DFT-PBE gives K2SeBr6 (Fm-3m) (-2% uniaxial strain along [111]) (remark: doubtful) an electron effective mass of 0.38 m0.